Computed values

Task: estimate the LDA result for rhombohedral LaIn$_{2}$ScO$_{6}$ [R3] (remark: doubtful: it includes the strain energy of another functional's geometry).
Answer: ΔE$_{f}$ -2.83 eV atom⁻¹

Task: estimate the HSE06 result for the (001) surface of TeO2 [P43212] (11.2 Å film).
Answer: computed energy gap 4.21 eV
As measured, bulk TeO2 (P41212) has an optical gap of 3.5 eV.

Task: estimate the PBEsol result for cubic In$_{4}$P$_{3}$N [P-43m].
Answer: atomic volume 22.6 Å3/atom

Q: What does LDA give for the (110) surface of zinc blende AlN (film thickness 9.3 Å)?
A: The valence band maximum below the vacuum level is 5.96 eV.
When AlN (P63mc) is measured, the ionisation energy is 9.5 eV (air-exposed epitaxial film, unchanged after sputter and anneal, synchrotron ARUPS).

Task: estimate the r2SCAN result for the (100) surface of Sc4InN5 [C2/m] (13.8 Å film).
Answer: computed energy gap 0.00 eV

Task: estimate the PET-OMAD-S (machine-learned potential) result for the (100) surface of monoclinic Ta$_{2}$NbC$_{3}$ [C2/m] (film thickness 20.0 Å).
Answer: γ$_{surf}$ 1.58 J m-2

Q: What does LDA give for a (11-20) film of CdGeN2 (about 8 Å thick (on the ordered crystal's own axes), with Hg for the outermost Cd)?
A: The valence band maximum below the vacuum level is 5.70 eV.

Task: estimate the PBE0@PBE result for the (110) surface of orthorhombic InGaP$_{2}$ [Pmn2$_{1}$] (film thickness 3.6 Å).
Answer: CBM depth below vacuum 3.87 eV